Calculated properties

sphalerite-structure AlN:(Mg,Ta) with 4.17 at.% Mg and 2.08 at.% Ta relative to all cations, no applied stress, one SQS realization with cell contents Al45Mg2TaN48; DFT (LDA) (remark: not checked against measurements); unit-cell parameter a 4.365 Å
Hf0.5Zr0.5O2 in the polar orthorhombic Pca2_1 structure with Gd replacing 6.25% and Si replacing 3.12% of the cations, charge-balanced by vacancies on 1.56% of the O sites, no applied stress, one SQS realization with cell contents Zr15Hf14Gd2SiO63; DFT-r2SCAN (remark: not checked against measurements); unit-cell parameter a 5.278 Å; b 5.075 Å; lattice constant c 5.104 Å